Sr2FeTiO6 (P4/mmm, tetragonal) was studied in r2SCAN, where its density equals 5.38 g/cm³, its energy above competing phases equals 10 meV/atom, its cohesive energy equals 5.86 eV/atom and its states at Fermi level equals 0.09 per eV per atom.
Ga2SiSe4 (I222, orthorhombic) was studied in r2SCAN, where its density equals 4.27 g/cm³, its energy above competing phases equals 121 meV/atom and its cohesive energy equals 3.42 eV/atom.
Within r2SCAN, La5FeGe3 (P6_3/mcm, hexagonal) is found to have a density of 6.28 g/cm³, an energy above competing phases of 220 meV/atom, a cohesive energy of 4.53 eV/atom and a states at Fermi level of 0.58 per eV per atom.
Within r2SCAN+rVV10, TlAgCu2S2 (C2/m, monoclinic) is found to have a density of 7.35 g/cm³, an energy above competing phases of 35 meV/atom and a cohesive energy of 3.58 eV/atom.
Li2MgPb (Fm-3m, cubic) was studied in r2SCAN, where its density equals 5.26 g/cm³, its energy above competing phases equals 34 meV/atom, its cohesive energy equals 2.23 eV/atom and its states at Fermi level equals 0.22 per eV per atom.
scotlandite (PbSO3) was studied in r2SCAN, where its density equals 6.47 g/cm³, its energy above competing phases equals 100 meV/atom and its cohesive energy equals 4.25 eV/atom. Experimentally, it has a density of 6.456 g/cm³ (scotlandite, calculated from X-ray cell).
Within PBE, LaOsP (P4/nmm, tetragonal) is found to have a density of 8.89 g/cm³, an energy above competing phases of 246 meV/atom, a cohesive energy of 6.19 eV/atom and a states at Fermi level of 0.21 per eV per atom.
Within r2SCAN+rVV10, InBr3 (P2_1/c, monoclinic) is found to have a density of 4.39 g/cm³ and a cohesive energy of 2.68 eV/atom. Measurements on InBr3 (C2/m) find a density of 4.74 g/cm³ (298 K) and a cohesive energy of 2.59 eV per atom (heats of formation).
Within r2SCAN, CaMgSi (P63/mmc) is found to have a density of 2.23 g/cm³, a cohesive energy of 3.23 eV/atom and a states at Fermi level of 0.11 per eV per atom.
HoAuIn (P-62m, hexagonal) was studied in r2SCAN, where its density equals 11.80 g/cm³, its energy above competing phases equals -64 meV/atom and its states at Fermi level equals 0.32 per eV per atom.
Within r2SCAN+rVV10, HgO (P6_3/mcm, hexagonal) is found to have a density of 9.18 g/cm³ and a cohesive energy of 2.06 eV/atom. When HgO (Pnma) is measured, the cohesive energy is 2.0797 eV per atom (298 K). When HgO (montroydite, orthorhombic, Pnma) is measured, the density is 11.1 g/cm³ (277 K).
Within r2SCAN, Th(SO4)F2 (C2/c, monoclinic) is found to have a density of 4.56 g/cm³, an energy above competing phases of 7 meV/atom and a cohesive energy of 5.65 eV/atom.
Within PBE, V3Os (Pm-3n) is found to have a density of 10.42 g/cm³, an energy above competing phases of 23 meV/atom, a cohesive energy of 6.47 eV/atom and a states at Fermi level of 0.85 per eV per atom.
Within r2SCAN, 3R-CuAlO2 is found to have a density of 5.14 g/cm³, an energy above competing phases of -27 meV/atom and a cohesive energy of 5.58 eV/atom. As measured, CuAlO2 (R-3m) has a density of 5.104 g/cm³ (rhombohedral, X-ray).
Within r2SCAN, Cs3FeCl2F4 (P4/mmm, tetragonal) is found to have a density of 4.23 g/cm³, an energy above competing phases of 5 meV/atom and a cohesive energy of 3.88 eV/atom.
Within r2SCAN+rVV10, Ba2RuCl6 (Fm-3m, cubic) is found to have a density of 4.50 g/cm³, an energy above competing phases of 46 meV/atom and a cohesive energy of 4.33 eV/atom.